First-principles data

Within r2SCAN+rVV10, the reaction Si2H6(g) + Cl* → SiH3* + SiH3Cl(g) (exchange with a surface group; the two bonds swap partners) at a surface Ge atom next to Ge on Cl-covered Si(001)-2×1 (2.36 nm² cell) is found to have a length of the new Si-Ge bond in the product of 2.39 Å.